Simulation summary

HISS gives nitrogen on the oxygen site near the Al2O3/Al0.25Ga0.75N(0001) interface (interface 2, Al0.25Ga0.75N (000-1) (N face)/amorphous Al2O3, d = 2.9 Å into the Al2O3, site bonded to 3 Al atoms) (remark: one site in one model; a metastable level in HSE06; its depth differs with its charge; the same calculation in HSE06 missed its lab check) a +1/0 trap level above the Al0.25Ga0.75N valence band edge of 0.45 eV.

r2SCAN meta-GGA predicts that an Al vacancy near the interface of a SiO2 layer on the polar faces of Al0.25Ga0.75N (Al0.25Ga0.75N side of interface 2, the N-face (000-1) of Al0.25Ga0.75N facing SiO2, 1.4 Å in, 4 N neighbours) (remark: one site in one model; the same calculation in HSE06 missed its lab check) has a -1/-2 trap level above the Al0.25Ga0.75N valence band edge of 1.62 eV and a -2/-3 trap level above the Al0.25Ga0.75N valence band edge of 2.47 eV.